Calculated properties

Within DFT-HSE06, C on Si's site near the interface of SiO2 on the polar faces of 4H-SiC (1.3 Å into the amorphous SiO2 from interface 2, the C face, (000-1), of 4H-SiC against SiO2, at a site bonded to 4 O) (remark: one site in one model; involves a charge that breaks a bond of the interface's own) is found to have a spin-only total magnetic moment of the supercell, charge state -1 of 1 Bohr magnetons, a d(C–O), shortest bond of the C atom, q = -1 of 1.197 angstrom, an IAO partial charge on C (charge state -1) of 0.74 e and a highest Hirshfeld atomic spin density, on C, q = -1 of 0.58 Bohr magnetons.